Calculated properties

r2SCAN molecular dynamics predicts that the recoil ejection of SiHO from the surface of Si$_{0.5}$Ge$_{0.5}$(100)-(2×1) with one H on each dimer atom, then O added at 1.6 per nm² (outward-normal kick to the whole SiHO group incl. shared ligands, 2 Si-Ge and 1 O-Si bonds to the surface, Si 1.36 Å below the highest atom, 1.22 nm² cell, 0 K, one trajectory, 10.34 eV recoil) has a kinetic energy of the SiHO along the normal (at 8.19 fs) of 8.53 eV, a kinetic energy of the SiHO along the normal (at 17.11 fs) of 5.86 eV, a kinetic energy of the SiHO along the normal (at 29.11 fs) of 3.64 eV, a kinetic energy of the SiHO along the normal (at 42.61 fs) of 2.80 eV, a kinetic energy of the SiHO along the normal (at 57.61 fs) of 2.16 eV and a kinetic energy of the SiHO along the normal (at 74.11 fs) of 1.71 eV.